Computed values

GGA-PBE gives Pb3ZrTi2O9 (P4mm) an average electron effective mass of 0.99 m₀.
Stillinger-Weber (force field) gives Cd3Hg3SSe5 (P3m1, No. 156) (remark: without LO-TO splitting) a highest-frequency Γ mode without LO–TO splitting of 351 1/cm.
GGA-PBE gives Nd3Y5Fe2Zn2 (F-43m, No. 216) a cell volume per atom of 25 Å^3/atom.
GGA-PBE gives ordered In1.5Al0.5O3 (R3, No. 146) (biaxially strained by -1.2% in the (10-10) plane) a cell volume per atom of 12 Å^3/atom.
LDA predicts that ordered Ba0.5Sr0.5ZrO3 (Pmm2, No. 25) has an average electron effective mass of 0.55 m₀.
GGA-PBE predicts that TiBrCl (Fddd) has a density ρ of 3.988 g/cc, an average nearest-neighbour interatomic distance of 2.728 Å, a length of lattice vector a of 8.982 Å, a b-axis lattice constant of 9.351 Å and a c-axis length of 12.95 Å.
PET-OMAD-S (machine-learned potential) predicts that V2WNb2C5 (R-3m, No. 166) (remark: without LO-TO splitting) has a highest-frequency Γ mode without LO–TO splitting of 694 1/cm.
revTPSS gives PdCd3 (Pm-3m, No. 221) (+3% strain along [001], no Poisson relaxation) a density of electronic states g(E) within roughly 0.2 eV on either side of the Fermi level of 0.309 states/eV per atom and an average electron speed at the Fermi level of 11.70 10⁵ m/s.
PET-OMAD-S (machine-learned potential) gives Au3Cu4 (Imm2) (-1% biaxial strain in the (001) plane) a cell volume per atom of 14 Å^3/atom.
GGA-PBE predicts that CrMnTe2 (Pmma, No. 51) (starting space group: Pmc21) has a ΔH_f of -0.1 eV atom⁻¹.
GFN1-xTB (tight binding) gives ordered AlP0.2As0.8 (R3m, No. 160) a G_Hill of 29.46 GPa, a Young's modulus (Voigt–Reuss–Hill average) of 77.18 GPa, an elastic stiffness coefficient c11 of 114.7 GPa, an elastic stiffness coefficient c12 of 48.30 GPa, an elastic stiffness coefficient c13 of 40.20 GPa and an elastic stiffness coefficient c33 of 122.5 GPa.
PET-OMat-S (machine-learned potential) gives Fe7Pd (Cmmm, No. 65) a cell volume per atom of 12 Å^3/atom.
GGA-PBE gives Cd3Ga2SnO8 (Cm, No. 8) a shortest Cd–X distance (X in the first shell) of 2.167 Å and a longest Cd bond length in the first coordination shell of 2.778 Å.
GGA-PBEsol predicts that RuCo (R-3m, No. 166) (keeping the RuIr lattice) has an average nearest-neighbour interatomic distance of 2.684 Å and an avg. NN distance at the Co site (12 neighbors) of 2.685 Å.
MACE-MPA-0 (machine-learned potential) predicts that NiSnC (F-43m, No. 216) has a lowest ω_opt(Γ) (< 0 if imaginary) of 129.8 1/cm.
MACE-MPA-0 (machine-learned potential) gives CoAuNi2Ge4 (Pm, No. 6) a lowest ω_opt(Γ) (< 0 if imaginary) of 64.76 1/cm.